Simulation summary

Formula & Space group & Case & Theory & Remark & Result & observed \\
\hline
Ta$_2$Nb$_4$CN$_5$ & #12 & neutral $\mathrm{v_{Nb}}$ (next to 6 N), supercell of 36 atoms & r2SCAN meta-GGA & - & mean radial shift ⟨Δr⟩ of the defect's first neighbours (negative if inward) 0.092 Å; maximum host-atom displacement 0.110 Å & - \\
L12 Ni$_3$Fe & - & $\mathrm{Ge_{Fe}}$, 1 out of 8 & r2SCAN meta-GGA & - & energy of substitution -0.20 eV & - \\
Mg$_2$Zn$_3$S$_5$ & #44 & neutral $\mathrm{v_{Zn}}$ (site 2 of 2), 30-site supercell, all Δμ = 0 relative to the elemental phases & HSE06 hybrid DFT & doubtful: it includes the strain energy of another functional's geometry & formation enthalpy 5.40 eV & - \\
Sc$_2$C$_3$N$_6$ & #167 & $\mathrm{Ge_{C}}$, 1 out of 12 & GGA-PBEsol & - & energy of substitution 2.56 eV & - \\
Rb$_2$KNbO$_4$ & #121 & neutral $\mathrm{H_{i}}$, supercell of 32 atoms & HSE06 hybrid DFT & doubtful & net spin magnetization integrated over the cell 0.500 Bohr magnetons; highest spin moment of any atom 0.014 Bohr magnetons & - \\
hafnium indium carbide (Hf$_2$InC) & #160 & - & r2SCAN meta-GGA & - & a 3.306 Å; unit cell dimension c 22.33 Å; crystallographic density D$_x$ 11.40 g/cm^3; average nearest-neighbor distance 2.481 Å; minimum distance between any two atoms 2.248 Å & Hf2InC (P63/mmc): density = 11.57 g/cm³ (theoretical density from lattice parameters) \\
BaMg2AgGa & I4mm & neutral Ag-on-Ga antisite, 25-atom cell & MS-B86bl & - & near-Fermi-level density of states (DOS, window half-width ≈ 0.4 eV) 0.645 states/eV per atom & - \\
Yb$_2$OS$_2$ & #14 & (010) surface plane, 6.7-Å-thick slab & HSE06 hybrid DFT & 4f levels left out & calculated band gap 3.35 eV & - \\
MoIr$_8$ & - & (100) slab, ~8 Å slab cut parallel to {110} of the cubic parent structure, with Co occupying the outermost Ir sites & GGA-PBEsol & - & near-Fermi-level density of states (DOS, window half-width ≈ 0.2 eV) 1.331 states/eV per atom; spin polarisation of the electronic states near the Fermi level -20.31 %; highest spin moment of any atom 1.775 Bohr magnetons & - \\
Ti4AlN3 & P63/mmc & Fe substituting for Ti (6-fold site), 12.5% Fe & GAM & - & net spin magnetization integrated over the cell 4.036 Bohr magnetons; highest spin moment of any atom 3.454 Bohr magnetons & - \\
MnCu$_2$Zn$_6$ & #12 & (010) surface plane, 3.8-Å-thick slab & HSE12 & not the ground state & E$_{vac}$ − E$_F$ 3.97 eV & - \\
UIr3 & Pm-3m & (111) surface, 9.2 Å film & HSE06 hybrid DFT & - & near-Fermi-level density of states (DOS, window half-width ≈ 0.2 eV) 0.719 states/eV per atom & - \\
Cs$_8$In$_4$SeCl$_{19}$ & #139 & - & HSE06 hybrid DFT & doubtful: the run may have ended in a false, metastable or unconverged electronic or spin state & calculated largest spacing between adjacent energy levels near the Fermi level 2.676 eV; calculated E$_{gap}$ (HOMO-LUMO) 0.000 eV & - \\
YCuP & #187 & (11$\bar{2}$0) surface plane, 11.7-Å-thick slab & r2SCAN+SOC & - & surface energy σ 1.60 J m-2 & - \\
barium iridate (BaIrO$_3$) & #15 & - & r2SCAN+rVV10 & - & heat of formation -1.85 eV/atom & - \\
Au5Cu4Ga2 & C2/m & (100) surface, 8.6 Å film & GGA-PBEsol & - & average nearest-neighbor distance 2.576 Å; slab thickness between the outermost nuclei 7.938 Å; minimum distance between any two atoms 2.472 Å & - \\
La3Cu2BiO8 & P4mm & - & TASK & - & highest spin moment of any atom 0.021 Bohr magnetons & - \\
BiSbSSe2 & P2/m & - & DFT-LDA & - & heat of formation -0.32 eV/atom & - \\
Mg$_2$Ru$_2$P & #127 & (100) surface plane, 9.0-Å-thick slab & DFT-LDA & - & near-Fermi-level density of states (DOS, window half-width ≈ 0.2 eV) 0.511 states/eV per atom & - \\
Sr$_3$Pd$_2$As$_3$ & #63 & - & GGA-PBEsol & - & calculated band gap 0.00 eV & - \\
CaCoNiSi2 & I-4m2 & neutral Ni-on-Si antisite, 25-atom cell, from the pure elements & r2SCAN+rVV10 & - & formation enthalpy 1.84 eV & - \\
MnCo$_4$ & #87 & - & HISS & - & near-Fermi-level density of states (DOS, window half-width ≈ 0.2 eV) 0.319 states/eV per atom; spin polarisation of the electronic states near the Fermi level -38.37 %; highest spin moment of any atom 3.990 Bohr magnetons & - \\
SrRh$_2$Sn$_2$ & #139 & (100) surface plane, 6.6-Å-thick slab & GGA-PBEsol & - & calculated band gap 0.00 eV & - \\
rocksalt indium(III) arsenide & - & $\mathrm{Ni_{In}}$, 1 out of 16 & DFT-LDA & doubtful: it includes the strain energy of another functional's geometry & energy of substitution 0.21 eV & - \\
ringwoodite (magnesium orthosilicate) & - & $\mathrm{As_{Si}}$, 1 out of 8 & r2SCAN+rVV10 & - & energy of substitution 6.59 eV & - \\
Cu3VS2Te2 & Cmm2 & neutral Cu-on-S antisite, 32-atom cell & HSE06 hybrid DFT & - & calculated largest spacing between adjacent energy levels near the Fermi level 0.864 eV; calculated E$_{gap}$ (HOMO-LUMO) 0.864 eV; net spin magnetization integrated over the cell 1 Bohr magnetons; highest spin moment of any atom 1.192 Bohr magnetons & - \\
Mn$_3$Fe$_3$Co$_5$Si$_5$ & #160 & - & HSE06 hybrid DFT & - & calculated band gap 0.00 eV & - \\
Ir$_3$Si$_2$ & #164 & $\mathrm{Mn_{Ir}}$ (11-fold site), 1 out of 18 & GGA-PBEsol & - & energy of substitution 1.03 eV & - \\
Ca$_3$MnN$_3$ & #63 & - & TASK & - & highest spin moment of any atom 2.151 Bohr magnetons & - \\
MnPt8 & I4/mmm & Co substituting for Pt (next to 1 Mn and 11 Pt), 1 in 24 & r2SCAN meta-GGA & - & energy of substitution -0.15 eV & - \\
TiRh$_2$Si & #139 & (100) surface plane, 7.8-Å-thick slab & TM & doubtful: it includes the strain energy of another functional's geometry & surface energy σ 2.66 J m-2 & - \\
ZrTiNi$_4$Te$_6$ & #6 & - & rev-vdW-DF2 & - & near-Fermi-level density of states (DOS, window half-width ≈ 0.4 eV) 0.810 states/eV per atom; energy relative to the composition-weighted average of TiNi$_2$Te$_3$ and ZrNi$_2$Te$_3$ in their P21/m forms 2.777 meV atom⁻¹ & - \\